Simulation summary

* Ni1 Pd1 Si2 [No. 26], +2% uniaxial strain along [001]: DFT (r2SCAN) density of states within about 0.2 eV of the Fermi level 0.275 states/eV per atom
* GeSiCSn [P3m1], +3.6% uniaxial strain along [0001]: DFT (PBEsol) density of states within about 0.2 eV of the Fermi level 0.116 states/eV per atom, energy relative to the unstrained cell 15.90 meV/atom, uniaxial stress, positive in tension 7.408 GPa
* Bi2RuFeO6 [R3]: DFT (PBE) (remark: doubtful) density of states within about 0.2 eV of the Fermi level 0.647 states/eV per atom, spin polarisation near the Fermi level 44.44 %
* Pt3 Ru5 [No. 187]: SCAN density of states within about 0.2 eV of the Fermi level 1.053 states/eV per atom
* ordered NiAs₀.₅Sb₀.₅ [No. 187], at 4 GPa: DFT (PBEsol) density of states within about 0.2 eV of the Fermi level 0.531 states/eV per atom, mean Fermi velocity 5.771 10⁵ m/s
* RuIr [R-3m]: DFT (PBEsol) density of states within about 0.2 eV of the Fermi level 0.887 states/eV per atom, mean Fermi velocity 7.055 10⁵ m/s, Drude plasma energy (mean over directions) 9.883 eV, Drude plasma energy (in the basal plane) 10.05 eV, Drude plasma energy (along c) 9.529 eV, resistivity times mean free path, ρλ (mean over directions) 4.045 10⁻¹⁶ Ω m²
* Ga3Ge2 [R-3m], on the lattice of Sn3Ge2: rev-vdW-DF2 (remark: doubtful: a control may not isolate what it is meant to, or may not be quite as described) density of states within about 0.2 eV of the Fermi level 0.378 states/eV per atom
* Li1 O1 S1 Tl1 [No. 129], on the lattice of LaLiOS: DFT (LDA) (remark: doubtful) density of states within about 0.2 eV of the Fermi level 0.134 states/eV per atom
* BaNbS3 [P63/mmc]: DFT (LDA) density of states within about 0.2 eV of the Fermi level 0.322 states/eV per atom
* C1 Ge1 Si2 [No. 31]: DFT (PBEsol) density of states within about 0.2 eV of the Fermi level 0.138 states/eV per atom
* Cr2 Hf2 N5 Nb1 [No. 160], -3% biaxial strain in the (0001) plane: DFT (LDA) (remark: doubtful) density of states within about 0.2 eV of the Fermi level 0.559 states/eV per atom, spin polarisation near the Fermi level 35.97 %, energy relative to the unstrained cell 28.57 meV/atom
* Ag3 Pd3 Sn2 [No. 6]: AM05 density of states within about 0.2 eV of the Fermi level 0.356 states/eV per atom